Mg$_4$NaCs$_3$Te$_4$Cl$_4$ (space group P$\bar{4}$3m, #215) / r²SCAN+rVV10 / calculated bandgap energy: 3.46 eV
triclinic Ca2LiIBr2ClF (space group P1, No. 1) / r²SCAN+rVV10 / calculated bandgap energy: 5.06 eV
BaSr4Si2Se4 (space group P21/m) / HSE / calculated bandgap energy: 1.57 eV
Ga16RhSn6TaO40 (space group P1) / r²SCANh / calculated bandgap energy: 1.89 eV
ZrCuKTeSe$_2$ (space group Cmcm, #63) / HSE / calculated bandgap energy: 0.45 eV
Nd$_2$BI$_3$Br$_6$ (space group P6$_3$/mcm, #193) / r²SCAN (remark: 4f levels left out) / calculated bandgap energy: 3.08 eV
MoSn$_2$Sr$_4$O$_{10}$ (space group P2$_1$/c, #14) / r²SCAN / calculated bandgap energy: 0.05 eV
W$_2$Ti$_{13}$O$_{32}$ (space group C2, #5) / HSE / calculated bandgap energy: 3.42 eV
ZnBi$_4$O$_9$ (space group P2/c, #13) / HSE / calculated bandgap energy: 2.36 eV
IrIn$_{19}$Bi$_{12}$O$_{48}$ (space group R$\bar{3}$, #148), no spin / r²SCANh / calculated bandgap energy: 2.52 eV
Al$_2$RbCs$_2$AsSe$_3$ (space group P2$_1$2$_1$2$_1$, #19) / HSE / calculated bandgap energy: 2.48 eV
Zn$_4$Sb$_2$O$_9$ (space group P$\bar{3}$c1, #165) / HSE / calculated bandgap energy: 3.15 eV